First-principles data

YAg2In (space group I4/mmm) by HSE06 => computed band gap 0.00 eV
gamma-FeSi2, (001) in-plane biaxial strain of +3.6%, no out-of-plane cell relaxation by GW (G0W0 from PBEsol) => computed band gap 0.00 eV; vs lab value: unstrained FeSi2 (β, Cmce): band gap 0.85 eV (direct, approximate)